* O-vacancy defect near the interface of an amorphous Al2O3 film on amorphous InGaZnO4, 6.4 Å into the amorphous InGaZnO4 from interface 1, total charge +2, reaction: H in the O vacancy + H on a nearby anion → the vacancy + H2: r²SCAN (remark: one path at one site in one model; only H's modes are counted; not checked against measurements) zero-point energy contribution to the forward reaction barrier for hydrogen (¹H) -0.105 eV, zero-point energy of the transition state minus that of the reactant state, with deuterium -0.074 eV, zero-point correction to the reverse barrier with hydrogen -0.039 eV, ΔZPE of the reverse barrier with deuterium -0.027 eV, change in reaction energy due to zero-point energy, for hydrogen -0.066 eV, ZPE(final state) − ZPE(initial state), D isotope -0.047 eV
* N dangling bond bonded to two Si and one Ga, close to the interface of Si3N4 on polar GaN faces, 1.1 Å into the amorphous Si3N4 from interface 1, the Ga face, (0001), of GaN against Si3N4, total charge 0, reaction: N• + H2 → N-H + H: r²SCAN (remark: one path at one site in one model; the released atom ends up bonded, not free; the products have a lower arrangement; only H's modes are counted; not checked against measurements) zero-point energy contribution to the forward reaction barrier for hydrogen (¹H) -0.014 eV, zero-point energy of the transition state minus that of the reactant state, with deuterium -0.010 eV, zero-point correction to the reverse barrier with hydrogen -0.001 eV, ΔZPE of the reverse barrier with deuterium -0.001 eV, change in reaction energy due to zero-point energy, for hydrogen -0.013 eV, ZPE(final state) − ZPE(initial state), D isotope -0.010 eV
* an O vacancy near the interface of amorphous Al2O3 on amorphous InGaZn4O7, 1.9 Å into the amorphous Al2O3 from interface 1, total charge +2, reaction: H in the O vacancy + H on a nearby anion → the vacancy + H2: r²SCAN (remark: one path at one site in one model; the reactants have a lower arrangement; only H's modes are counted; not checked against measurements) zero-point energy contribution to the forward reaction barrier for hydrogen (¹H) -0.149 eV, zero-point energy of the transition state minus that of the reactant state, with deuterium -0.105 eV, zero-point correction to the reverse barrier with hydrogen -0.087 eV, ΔZPE of the reverse barrier with deuterium -0.062 eV, change in reaction energy due to zero-point energy, for hydrogen -0.062 eV, ZPE(final state) − ZPE(initial state), D isotope -0.044 eV
* a Si dangling bond (backed by two N and one O) near the interface of Si2N2O on Si(001), 3.4 Å into the amorphous Si2N2O from interface 2, total charge 0, reaction: Si-H → bare Si + H on a nearby anion: r²SCAN (remark: one path at one site in one model; a route with other bond changes is lower; only H's modes are counted; not checked against measurements) zero-point energy contribution to the forward reaction barrier for hydrogen (¹H) -0.015 eV, zero-point energy of the transition state minus that of the reactant state, with deuterium -0.011 eV, zero-point correction to the reverse barrier with hydrogen -0.053 eV, ΔZPE of the reverse barrier with deuterium -0.038 eV, change in reaction energy due to zero-point energy, for hydrogen 0.038 eV, ZPE(final state) − ZPE(initial state), D isotope 0.027 eV
* O vacancy defect near the interface of an amorphous Al2O3 film with a β-Ga2O3(-201) substrate, 1.0 Å into the amorphous Al2O3 from interface 2, total charge +1, reaction: H in the O vacancy → the vacancy + H on a nearby anion: r²SCAN (remark: one path at one site in one model; only H's modes are counted, with one too many at the saddle; not checked against measurements) zero-point energy contribution to the forward reaction barrier for hydrogen (¹H) -0.026 eV, zero-point energy of the transition state minus that of the reactant state, with deuterium -0.018 eV, zero-point correction to the reverse barrier with hydrogen -0.133 eV, ΔZPE of the reverse barrier with deuterium -0.094 eV, change in reaction energy due to zero-point energy, for hydrogen 0.107 eV, ZPE(final state) − ZPE(initial state), D isotope 0.076 eV
* O-vacancy defect near the interface of an amorphous HfO2 film on amorphous InGa3Zn2O8, 6.3 Å into the amorphous InGa3Zn2O8 from interface 2, total charge +2, reaction: H in the O vacancy + H on a nearby anion → the vacancy + H2: r²SCAN (remark: one path at one site in one model; may include a change elsewhere in the stack; only H's modes are counted, with one too many at the saddle; not checked against measurements) zero-point energy contribution to the forward reaction barrier for hydrogen (¹H) -0.120 eV, zero-point energy of the transition state minus that of the reactant state, with deuterium -0.085 eV, zero-point correction to the reverse barrier with hydrogen -0.016 eV, ΔZPE of the reverse barrier with deuterium -0.012 eV, change in reaction energy due to zero-point energy, for hydrogen -0.104 eV, ZPE(final state) − ZPE(initial state), D isotope -0.073 eV
* O-vacancy defect near the interface of an amorphous HfO2 film on amorphous In2O3, 2.6 Å into the amorphous In2O3 from interface 2, total charge +1, reaction: H in the O vacancy → the vacancy + H on a nearby anion: r²SCAN (remark: one path at one site in one model; may include a change elsewhere in the stack; only H's modes are counted; not checked against measurements) zero-point energy contribution to the forward reaction barrier for hydrogen (¹H) -0.082 eV, zero-point energy of the transition state minus that of the reactant state, with deuterium -0.058 eV, zero-point correction to the reverse barrier with hydrogen -0.212 eV, ΔZPE of the reverse barrier with deuterium -0.150 eV, change in reaction energy due to zero-point energy, for hydrogen 0.130 eV, ZPE(final state) − ZPE(initial state), D isotope 0.092 eV
* an O vacancy near the interface of amorphous HfO2 on amorphous SiO2, 0.8 Å into the amorphous SiO2 from interface 1, total charge +1, reaction: H in the O vacancy → the vacancy + H on a nearby anion: r²SCAN (remark: one path at one site in one model; only H's modes are counted; not checked against measurements) zero-point energy contribution to the forward reaction barrier for hydrogen (¹H) -0.100 eV, zero-point energy of the transition state minus that of the reactant state, with deuterium -0.071 eV, zero-point correction to the reverse barrier with hydrogen -0.157 eV, ΔZPE of the reverse barrier with deuterium -0.111 eV, change in reaction energy due to zero-point energy, for hydrogen 0.057 eV, ZPE(final state) − ZPE(initial state), D isotope 0.040 eV